crystalline Cr(acac)3, molecular crystal in the P21/c structure, primitive cell of 4 formula units | rev-vdW-DF2 | mass density 1.452 g/cm³ | lattice repeat distance along the unique axis 7.392 Å
monoclinic (P21/c) ZrO2 with Al on 6.25% of the cation sites, Ga on 6.25% of the cation sites and compensating vacancies on 3.12% of the O sites, stress-free, one quasi-random Zr28Al2Ga2O62 cell | r2SCAN+rVV10 | density ρ 5.630 g/cm³ | effective polar phonon frequency ω_eff 348 cm^-1
P21/c Hf0.5Zr0.5O2 with 3.12% of the cations replaced by Zn, charge-balanced by O vacancies at 1.56% site concentration, epitaxially strained to the (111) plane of the polar phase at 0% biaxial strain, in its own lowest-energy orientation, single Zr16Hf15ZnO63 SQS | r2SCAN+rVV10 (remark: the monoclinic phase is strongly distorted) | density ρ 7.685 g/cm³ | effective polar phonon frequency ω_eff 262 cm^-1
wurtzite Zn0.67Mg0.33O doped with Al (4.17% of cation sites), charge-compensated by cation vacancies (2.08% of cation sites), stress-free, Zn29Mg16Al2O48 SQS supercell, one configuration | r2SCAN+rVV10 | density ρ 4.618 g/cm³ | effective polar phonon frequency normal to the c axis 440 cm^-1 | effective polar phonon frequency along the c axis 395 cm^-1
t-phase ZrO2 (P42/nmc) with 3.12% Be (cation-site basis) and 1.56% compensating O vacancies (O-site basis), epitaxially strained to the (111) plane of the polar phase at -2% biaxial strain, in its own lowest-energy orientation, single Zr31BeO63 SQS | r2SCAN+rVV10 | density ρ 5.983 g/cm³ | effective polar phonon frequency ω_eff 228 cm^-1
polar orthorhombic (Pca21) HfO2 with La on 6.25% of the cation sites and Nb on 6.25% of the cation sites, (001) film at -2% biaxial strain, one quasi-random Hf28La2Nb2O64 cell | r2SCAN+rVV10 | density ρ 10.230 g/cm³ | effective polar phonon frequency ω_eff 311 cm^-1
wurtzite-structure AlN alloyed with In at 25% cation-site occupancy, In atoms filling entire columns along c, σ = 0, Al36In12N48 supercell | r2SCAN+rVV10 | density ρ 4.549 g/cm³ | effective polar phonon frequency normal to the c axis 609 cm^-1 | effective polar phonon frequency along the c axis 559 cm^-1
La,W-codoped polar orthorhombic HfO2 (Pca2₁) with 12.5% La and 6.25% W on the cation sites, stress-free, Hf26La4W2O64 SQS supercell, one configuration | r2SCAN+rVV10 | density ρ 9.833 g/cm³ | effective polar phonon frequency ω_eff 274 cm^-1
wurtzite Al0.75Sc0.25N doped with 8.33% Ga on the cation sites, film orientation (0001), -1% biaxial strain, Al32Sc12Ga4N48 simulation cell, one quasi-random structure | r2SCAN+rVV10 | density ρ 3.639 g/cm³ | effective polar phonon frequency normal to the c axis 628 cm^-1 | effective polar phonon frequency along the c axis 535 cm^-1
wurtzite AlN with Ca on 25% of the cation sites and Si on 25% of the cation sites, stress-free, one quasi-random Al24Ca12Si12N48 cell | r2SCAN+rVV10 | density ρ 3.210 g/cm³ | effective polar phonon frequency normal to the c axis 524 cm^-1 | effective polar phonon frequency along the c axis 468 cm^-1
Al2Cu [No. 140], randomly distributed Al_Cu substitutional defects, Cu-site fraction 36%, overall site fraction 11.9/100 | DFT-PBEsol | density ρ 3.74 g/cm³ | volume dilatation referred to a perfect lattice of as many sites (uncertain by no less than 0.5 percentage points) 6.7 %
wurtzite GaN alloyed with Zn and Ta at 16.7% and 8.33% of the cation sites, respectively, stress-free, Ga36Zn8Ta4N48 SQS supercell, one configuration | r2SCAN+rVV10 | density ρ 6.582 g/cm³ | effective polar phonon frequency normal to the c axis 524 cm^-1 | effective polar phonon frequency along the c axis 502 cm^-1
Pca2_1 Hf0.5Zr0.5O2:(La,Ce) with 12.5% La and 6.25% Ce on the cation sublattice and 3.12% charge-compensating V_O on the O sublattice, stress-free, Hf13Zr13La4Ce2O62 SQS supercell, one configuration | r2SCAN+rVV10 (remark: the polar phase is strongly distorted) | density ρ 7.847 g/cm³ | effective polar phonon frequency ω_eff 272 cm^-1
amorphous phase of Cu65Al35, melt-and-quench method | DFT-PBEsol (remark: one sample is partly crystalline; a learned potential made the glass) | density (ρ) 6.62 g/cm³
amorphous-phase Al60Ti40, spin-restricted | PBEsol on rescaled r2SCAN cells (remark: not checked against measurements; a learned potential made the glass) | density (ρ) 3.61 g/cm³
wurtzite AlN alloyed with Zn and Sn at 8.33% and 8.33% of the cation sites, respectively, stress-free, Al40Zn4Sn4N48 SQS supercell, one configuration | r2SCAN+rVV10 | density ρ 3.971 g/cm³ | effective polar phonon frequency normal to the c axis 630 cm^-1 | effective polar phonon frequency along the c axis 566 cm^-1
monoclinic ZrO2, space group P21/c, in-plane cell vectors of the polar phase's (101) plane scaled by -2% biaxial strain, own orientation of lowest energy | r2SCAN+rVV10 (remark: the monoclinic phase is strongly distorted) | density ρ 5.810 g/cm³ | effective polar phonon frequency ω_eff 284 cm^-1
amorphous-phase VN, spin-restricted | DFT-r2SCAN (remark: not checked against measurements; a learned potential made the glass) | density (ρ) 5.51 g/cm³ | density of states at the Fermi level 0.57 states/(eV atom)
Pca2_1 ZrO2:(Al,Ge) with 12.5% Al and 6.25% Ge on the cation sublattice and 3.12% charge-compensating V_O on the O sublattice, stress-free, Zr26Al4Ge2O62 SQS supercell, one configuration | r2SCAN+rVV10 (remark: the polar phase is strongly distorted) | density ρ 5.621 g/cm³ | effective polar phonon frequency ω_eff 289 cm^-1
P21/c HfO2 with 6.25% of the cations replaced by In, charge-balanced by O vacancies at 1.56% site concentration, stress-free, Hf30In2O63 SQS supercell, one configuration | r2SCAN+rVV10 | density ρ 9.940 g/cm³ | effective polar phonon frequency ω_eff 344 cm^-1
amorphous-phase Mo2C, spin-restricted | RPBE on rescaled r2SCAN cells (remark: not checked against measurements; a learned potential made the glass) | density (ρ) 8.84 g/cm³
P21/c HfO2 with 6.25% of the cations replaced by La, charge-balanced by O vacancies at 1.56% site concentration, epitaxially strained to the (001) plane of the polar phase at +2% biaxial strain, in its own lowest-energy orientation, single Hf30La2O63 SQS | r2SCAN+rVV10 | density ρ 9.828 g/cm³ | effective polar phonon frequency ω_eff 322 cm^-1
Ba-doped polar orthorhombic HfO2 (Pca2₁) with Ba on 3.12% of cation sites and charge-compensating vacancies on 1.56% of O sites, film orientation (001), 0% biaxial strain, Hf31BaO63 simulation cell, one quasi-random structure | r2SCAN+rVV10 | density ρ 10.369 g/cm³ | effective polar phonon frequency ω_eff 304 cm^-1
tetragonal Hf0.5Zr0.5O2:Ge (P42/nmc, Ge at 9.38% of cations), stress-free, Zr15Hf14Ge3O64 SQS supercell, one configuration | r2SCAN+rVV10 (remark: the tetragonal cell is distorted, and is tetragonal only on average) | density ρ 7.981 g/cm³ | effective polar phonon frequency ω_eff 209 cm^-1